Calculated properties

With r2SCAN+rVV10, we obtain for SrPbHf2O6 (Imm2, no. 44) a mass density of 9.08 g cm⁻³.
Calculations on Pb2Au4SeS3 (C2, no. 5) with r2SCAN+rVV10 yield a mass density of 9.40 g cm⁻³ and an E_coh of 3.61 eV atom⁻¹.
Calculations on Lu4AgCu3O12 (Pm, no. 6) with r²SCAN yield a mass density of 8.35 g cm⁻³, an E_hull (compound itself excluded from the hull) of 35 meV atom⁻¹ and an E_coh of 5.48 eV atom⁻¹.
With r²SCAN, we obtain for CrS (chromous sulfide) (Cmcm, no. 63) a mass density of 4.34 g cm⁻³, an E_hull (compound itself excluded from the hull) of 34 meV atom⁻¹, an E_coh of 4.08 eV atom⁻¹ and an electronic density of states at the Fermi level N(EF) of 0.43 per eV per atom. Experiment gives CrS (monoclinic, C2/c) a density of 4.09 g/cm³ (theoretical density). Experiment gives CrS (phase not stated) a cohesive energy of 824 kJ/mol (heats of formation).
Calculations on CeCu3Cr4O12 (Im-3) with HSE06 yield a mass density of 6.31 g cm⁻³.
With r2SCAN+rVV10, we obtain for KOs2P2 (I4/mmm) a mass density of 8.08 g cm⁻³, an E_hull (compound itself excluded from the hull) of 7 meV atom⁻¹, an E_coh of 5.46 eV atom⁻¹ and an electronic density of states at the Fermi level N(EF) of 0.40 per eV per atom.
With r²SCAN, we obtain for Rb2CrHf2O6 (C2/m, no. 12) a mass density of 6.42 g cm⁻³, an E_hull (compound itself excluded from the hull) of 102 meV atom⁻¹ and an E_coh of 5.95 eV atom⁻¹.
With r²SCAN, we obtain for Li2RuO3 (C2/c) a mass density of 5.15 g cm⁻³, an E_hull (compound itself excluded from the hull) of 13 meV atom⁻¹, an E_coh of 4.70 eV atom⁻¹ and an electronic density of states at the Fermi level N(EF) of 0.23 per eV per atom.
With vdW-DF3-opt2, we obtain for Hg2PdI6 (P-1) a mass density of 6.40 g cm⁻³.
Calculations on Cs2Cr2Cl3F3 (Cc, no. 9) with r2SCAN+U+rVV10 yield a mass density of 3.62 g cm⁻³.
With r²SCAN, we obtain for Fe2In2O5(OH)2 (P-3m1, no. 164) a mass density of 5.15 g cm⁻³, an E_hull (compound itself excluded from the hull) of 143 meV atom⁻¹ and an E_coh of 4.45 eV atom⁻¹.
With r²SCAN, we obtain for ZrBeSi (P63/mmc) a mass density of 4.89 g cm⁻³, an E_hull (compound itself excluded from the hull) of -106 meV atom⁻¹, an E_coh of 5.50 eV atom⁻¹ and an electronic density of states at the Fermi level N(EF) of 0.14 per eV per atom. Experimentally, it has a density of 4.95 g/cm³ (filled NiAs type, X-ray diffraction).
Calculations on rock-salt MnO (Fm-3m) with r2SCAN+U yield a mass density of 5.38 g cm⁻³ and an E_hull (compound itself excluded from the hull) of -62 meV atom⁻¹. In the lab, it shows a density of 5.36 g/cm³ (manganosite).
Calculations on PbOs2O6 (R-3m, no. 166) with r²SCAN yield a mass density of 10.06 g cm⁻³, an E_hull (compound itself excluded from the hull) of -20 meV atom⁻¹ and an E_coh of 5.22 eV atom⁻¹.
Calculations on VOCl (vanadium oxymonochloride) (Pmmn, no. 59) with PBE yield a mass density of 3.02 g cm⁻³, an E_hull (compound itself excluded from the hull) of 29 meV atom⁻¹, an E_coh of 5.12 eV atom⁻¹ and an electronic density of states at the Fermi level N(EF) of 0.81 per eV per atom. In experiments on VOCl (Pmmn), the density is 3.45 g/cm³ (X-ray density).
Calculations on La2YAuO4 (P4/mmm, no. 123) with PBE yield a mass density of 6.80 g cm⁻³, an E_hull (compound itself excluded from the hull) of 132 meV atom⁻¹ and an E_coh of 6.41 eV atom⁻¹.